interstitial B at a Σ11 (113)[1-10] symmetric tilt grain boundary in C1-structured NiSi2, areal solute density 1/0.72 nm⁻² by RPBE (remark: not checked against measurements) -> Rice-Wang change in the work of separation per solute atom (negative if embrittling) (solute left where the cleavage finds it) 0.73 eV
one added water molecule (whole or as two hydroxyls) in amorphous Ga-Zn oxide (Ga:Zn = 2:1), at a site beside a void where it rests at charge 0 as two hydroxyls, with O bonded to Zn at 1.99 Å, Zn at 2.00 Å, Zn at 2.18 Å, and O bonded to Zn at 2.01 Å, Zn at 2.04 Å, Ga at 2.12 Å, Fermi level at the conduction band minimum, against water vapour by HSE06 (relaxed in HSE06) (remark: a learned potential made the glass; not checked against measurements, and a related check on crystals missed; without dispersion; one site in one model) -> formation energy (charge 0) -1.52 eV
the 180° domain wall on (100) in polar orthorhombic (Pca21) HfO2, with the tetragonal pattern kept and the polar layers in register, at +2% biaxial strain across the polar axis by HSE06 on r2SCAN+rVV10 geometries (remark: not checked against measurements) -> calculated band gap (of a single domain, on the supercell's k-mesh) 6.10 eV, calculated band gap (with the walls, on the supercell's k-mesh) 6.03 eV, valence band edge relative to a single domain's 0.03 eV, conduction band edge relative to a single domain's -0.04 eV
diffusion of the Sc self-interstitial along the coincidence interface of Al3Sc(111) with O-terminated α-quartz SiO2(0001), 3:4 lattice match, 30° rotation, strains of 1.7% and 1.7% in SiO2 by RPBE (remark: the same calculation in r2SCAN missed its lab check; an idealized interface; metastable, as the host can rebuild around the defect; a path might leave an antisite behind; may depend on the cell's width; the defect's lowest form includes an antisite, and might come apart; a lower structure may exist) -> migration barrier in the easiest direction minus the bulk's 0.65 eV, migration barrier in the easiest direction minus the bulk's, plus the segregation energy -3.10 eV
substitutional Y on the Hf site paired with one oxygen vacancy at the head-to-tail 90° (011) domain wall in Pca2₁ HfO2, a twin that exchanges b and c, by the operation (a,c,b), charge +1, defect at (0.5, 0, 0.5) and (0.25, -0.25, 0.75) of the non-polar parent's cell, 3-fold O site, one defect per 74 Å² of wall by HSE06 on r2SCAN+rVV10 geometries (remark: not checked against measurements; the periodic cell distorts the wall's potential step; uncorrected for its images' field, which can attract the wall) -> size of its energy difference between the two domains 0.087 eV
Sb substituting for Si at the coincidence interface of tetragonal WSi2(110) with Si-terminated 3C-SiC(111), interfacial solute density of one atom per 0.71 nm², 4:9 surface cells in coincidence at 0.2°, SiC side strained by -1.7% and -2.5% by r2SCAN meta-GGA (remark: this method missed its lab check; an idealized interface, with no sites tried inside the SiC) -> Rice-Wang change in the work of separation per solute atom (negative if embrittling) (solute on the WSi2 fracture surface) -1.40 eV, change in the work of separation per area (solute on the WSi2 fracture surface) -0.32 J/m²
amorphous Ga-Zn-O with Ga:Zn = 1:2, H on metal at an O vacancy holding two H (charge 0) by r2SCAN meta-GGA (remark: such values missed their lab check, which had only other elements; a learned potential made the glass; some sites include a lasting rearrangement of the glass) -> size of the quadrupole coupling C_Q of ²H (mean over 4 sites) 0.063 MHz, size of the quadrupole coupling C_Q of ²H (lowest of 4 sites) 0.042 MHz, size of the quadrupole coupling C_Q of ²H (highest of 4 sites) 0.100 MHz, scatter (1σ) of the size of the quadrupole coupling C_Q of ²H (over 4 sites) 0.025 MHz
pristine anatase TiO2(101), reaction Ti(hfac)4* + 4 H* (on O) → Ti vacancy holding 4 H + Ti(hfac)4(g) at a top Ti atom (originally bonded to 5 O), cell area 1.55 nm² by RPBE//r2SCAN+rVV10 (remark: not checked against measurements; a state may be metastable; crowded by its periodic images) -> desorption energy of the etch product -2.35 eV